Calculated properties

formula, space group, functional, ρ [g/cc], DOS(E_F) [per eV per atom]
trigonal ordered Ga0.2Al0.8, No. 164, revTPSS, 3.61, 0.40